DFT results

| crystal | symmetry | system | theory | remark | result |
|---|---|---|---|---|---|
| KNaNdTaO5 | #129 | holes | hybrid DFT (HSE06) | - | Seebeck coefficient α for a doping density of 1e+18/cm³ at 600 K 664 uV/K; Seebeck coefficient α for a doping density of 1e+19/cm³ at 600 K 465 uV/K; Seebeck coefficient α for a doping density of 1e+20/cm³ at 600 K 268 uV/K; Seebeck coefficient α for a doping density of 1e+21/cm³ at 600 K 99 uV/K |
| Ca3Ti2O7 | I4/mmm | holes | HSE06+SOC | - | Seebeck coefficient α for a doping density of 1e+18/cm³ at 600 K 709 uV/K; Seebeck coefficient α for a doping density of 1e+19/cm³ at 600 K 511 uV/K; Seebeck coefficient α for a doping density of 1e+20/cm³ at 600 K 316 uV/K; Seebeck coefficient α for a doping density of 1e+21/cm³ at 600 K 150 uV/K |
| Cu2MgSiSe3S | Cm | electrons | r²SCAN+SOC | - | Seebeck coefficient α for a doping density of 1e+18/cm³ at 600 K -378 uV/K; Seebeck coefficient α for a doping density of 1e+19/cm³ at 600 K -192 uV/K; Seebeck coefficient α for a doping density of 1e+20/cm³ at 600 K -74 uV/K |
| B2 strontium monosulfide | - | n-type carriers | HSE06+SOC | - | Seebeck coefficient α for a doping density of 1e+18/cm³ at 600 K -588 uV/K; Seebeck coefficient α for a doping density of 1e+19/cm³ at 600 K -391 uV/K; Seebeck coefficient α for a doping density of 1e+20/cm³ at 600 K -210 uV/K; Seebeck coefficient α for a doping density of 1e+21/cm³ at 600 K -80 uV/K |
| Ca3Al2P4 | C2/c | electrons | HSE06+SOC | - | Seebeck coefficient α for a doping density of 1e+18/cm³ at 600 K -580 uV/K; Seebeck coefficient α for a doping density of 1e+19/cm³ at 600 K -383 uV/K; Seebeck coefficient α for a doping density of 1e+20/cm³ at 600 K -199 uV/K; Seebeck coefficient α for a doping density of 1e+21/cm³ at 600 K -102 uV/K |
| rubidium lanthanum tungstate | #12 | holes | r²SCAN+SOC | The holes are so heavy that they may hop rather than move in bands, which the calculation assumes | Seebeck coefficient α for a doping density of 1e+18/cm³ at 600 K 758 uV/K; Seebeck coefficient α for a doping density of 1e+19/cm³ at 600 K 560 uV/K; Seebeck coefficient α for a doping density of 1e+20/cm³ at 600 K 361 uV/K; Seebeck coefficient α for a doping density of 1e+21/cm³ at 600 K 162 uV/K |
| Y3ScO6 | #206 | holes | HSE06+SOC | The holes are so heavy that they may hop rather than move in bands, which the calculation assumes | Seebeck coefficient α for a doping density of 1e+18/cm³ at 600 K 806 uV/K; Seebeck coefficient α for a doping density of 1e+19/cm³ at 600 K 608 uV/K; Seebeck coefficient α for a doping density of 1e+20/cm³ at 600 K 409 uV/K; Seebeck coefficient α for a doping density of 1e+21/cm³ at 600 K 210 uV/K |
| Rb2KInF6 | #14 | holes | r²SCAN+SOC | The holes are so heavy that they may hop rather than move in bands, which the calculation assumes | Seebeck coefficient α for a doping density of 1e+18/cm³ at 600 K 873 uV/K; Seebeck coefficient α for a doping density of 1e+19/cm³ at 600 K 674 uV/K; Seebeck coefficient α for a doping density of 1e+20/cm³ at 600 K 476 uV/K; Seebeck coefficient α for a doping density of 1e+21/cm³ at 600 K 277 uV/K |